Simulation summary

WCrPd6 (Pmm2) by r2SCAN meta-GGA → density of states within about 0.4 eV of the Fermi level 0.744 states/eV per atom, largest spin moment on one atom 3.503 μB
Ta6ON5 (I4/mmm, No. 139) by SCAN → density of states within about 0.4 eV of the Fermi level 0.501 states/eV per atom
VPd4Au3 (Fmmm), -2% biaxial strain in the (001) plane by r2SCAN meta-GGA (remark: doubtful: the cells may be in different spin or electronic states, so their differences needn't come from the stated change) → density of states within about 0.4 eV of the Fermi level 0.716 states/eV per atom, largest spin moment on one atom 1.941 μB, energy relative to the unstrained cell 3.193 meV/atom, mean in-plane stress, positive in tension -2.618 GPa
Pd8Sn2Bi (C2/m, No. 12), +1.6% uniaxial strain along [100] by HSE06 hybrid DFT → density of states within about 0.4 eV of the Fermi level 0.328 states/eV per atom, energy relative to the unstrained cell 0.773 meV/atom, uniaxial stress, positive in tension 1.043 GPa
NbMo3Se6Te2 (P3m1, No. 156), +1.6% biaxial strain in the (0001) plane, other dimensions held by rev-vdW-DF2 (remark: doubtful: the average over energy may be far from the value at the Fermi level itself, and can even change the other way) → density of states within about 0.4 eV of the Fermi level 0.261 states/eV per atom
Ti3VS3Se5 (P3m1), +1.5% uniaxial strain along [1-100] by BEEF-vdW → density of states within about 0.4 eV of the Fermi level 0.492 states/eV per atom, spin polarisation near the Fermi level -3.14 %, largest spin moment on one atom 1.077 μB
HfNbCS (P-3m1, No. 164) by TPSS → density of states within about 0.4 eV of the Fermi level 0.325 states/eV per atom
TaW3Si8 (C2/m, No. 12), +3.6% shear strain between [001] and [010] by r2SCAN meta-GGA → density of states within about 0.4 eV of the Fermi level 0.197 states/eV per atom, energy relative to the unstrained cell 10.74 meV/atom, shear stress 6.944 GPa
In7Pb5 (Pmm2), +2.25% biaxial strain in the (001) plane by r2SCAN+SOC → density of states within about 0.4 eV of the Fermi level 0.469 states/eV per atom, mean in-plane stress, positive in tension 0.571 GPa
TiMo3SSe7 (Pm, No. 6) by optB88-vdW → density of states within about 0.4 eV of the Fermi level 0.408 states/eV per atom
Pd5AuSn3 (P63/mcm, No. 193), at 5 GPa by GGA-PBEsol → density of states within about 0.4 eV of the Fermi level 0.324 states/eV per atom
Sc4SbS2 (Cmcm, No. 63) by GGA-PBEsol → density of states within about 0.4 eV of the Fermi level 0.587 states/eV per atom, shear modulus (Hill average) 45.68 GPa, Young's modulus (Hill average) 117.9 GPa, Poisson's ratio (Hill average) 0.290, longitudinal speed of sound in a polycrystal 5.930 km/s, transverse speed of sound in a polycrystal 3.223 km/s
Zr3W3C5 (Cm, No. 8), +2% biaxial strain in the (001) plane, other dimensions held by GGA-PBEsol → density of states within about 0.4 eV of the Fermi level 0.385 states/eV per atom, energy relative to the unstrained cell 15.64 meV/atom, mean in-plane stress, positive in tension 10.23 GPa
Ru5NiSi6 (C2/m, No. 12), -2% uniaxial strain along [010] by GGA-PBEsol → density of states within about 0.4 eV of the Fermi level 0.433 states/eV per atom, energy relative to the unstrained cell 3.242 meV/atom, uniaxial stress, positive in tension -3.938 GPa
Co2Pt5Ir3Si5 (R3m, No. 160) by r2SCAN+rVV10 → density of states within about 0.4 eV of the Fermi level 0.837 states/eV per atom
ordered ZrVS0.5Se3.5 (P3m1, No. 156) by SOGGA → density of states within about 0.4 eV of the Fermi level 0.503 states/eV per atom, spin polarisation near the Fermi level -12.16 %, largest spin moment on one atom 0.978 μB
Ti6NbAl5 (P2/m, No. 10), at 8 GPa by GGA-PBEsol → density of states within about 0.4 eV of the Fermi level 0.781 states/eV per atom
Pb7Bi3O2 (I4/mmm, No. 139) by DFT-LDA (remark: doubtful) → density of states within about 0.4 eV of the Fermi level 0.330 states/eV per atom
Hf6Co4Cu5Au (Amm2), at 12 GPa by r2SCAN meta-GGA → density of states within about 0.4 eV of the Fermi level 0.665 states/eV per atom
Ge3Si2C (P3m1), -1.5% uniaxial strain along [0001] by HSE06 hybrid DFT → density of states within about 0.4 eV of the Fermi level 0.056 states/eV per atom
Ta2WTiSe8 (P-6m2, No. 187) by rev-vdW-DF2 → density of states within about 0.4 eV of the Fermi level 0.490 states/eV per atom
Ca2CrO4 (I4/mmm), spins ferromagnetic by MS1 → density of states within about 0.4 eV of the Fermi level 0.289 states/eV per atom, spin polarisation near the Fermi level 99.77 %, largest spin moment on one atom 1.897 μB
Au8InSn2 (C2/m), -0.75% biaxial strain in the (001) plane by GGA-PBEsol → density of states within about 0.4 eV of the Fermi level 0.335 states/eV per atom, energy relative to the unstrained cell 0.667 meV/atom, mean in-plane stress, positive in tension -0.272 GPa
Sn2Si4C3Ge3 (Pmm2, No. 25), +1% biaxial strain in the (010) plane by GGA-PBEsol → density of states within about 0.4 eV of the Fermi level 0.068 states/eV per atom, energy relative to the unstrained cell 2.072 meV/atom, mean in-plane stress, positive in tension 1.861 GPa
W3Ti2Si2C7 (R3m, No. 160), at 1.5 GPa by r2SCAN meta-GGA (remark: doubtful: the average over energy may be far from the value at the Fermi level itself, and can even change the other way) → density of states within about 0.4 eV of the Fermi level 0.374 states/eV per atom
Ta2Sn3S10 (P-3m1, No. 164), on the lattice of Ta2Sn3Se10 by vdW-DF3-opt1 → density of states within about 0.4 eV of the Fermi level 0.343 states/eV per atom
Ag3Ga2BiSe6 (C2/m, No. 12) by vdW-DF → density of states within about 0.4 eV of the Fermi level 0.142 states/eV per atom
GaBiSe2 (C2/c, No. 15) by BEEF-vdW → density of states within about 0.4 eV of the Fermi level 0.160 states/eV per atom
Au9CuAg2 (Cmmm, No. 65), at 4 GPa by vdW-DF-C09 → density of states within about 0.4 eV of the Fermi level 0.263 states/eV per atom
CrMoB8 (Pmn21, No. 31), at 8 GPa by GGA-PBEsol → density of states within about 0.4 eV of the Fermi level 0.104 states/eV per atom
CsVSe2 (C2/c, No. 15), no spin by GGA-PBEsol → density of states within about 0.4 eV of the Fermi level 0.674 states/eV per atom, energy relative to the ferromagnetic start 13.08 meV per V atom
V3Ta4 (R-3) by r2SCAN meta-GGA → density of states within about 0.4 eV of the Fermi level 1.488 states/eV per atom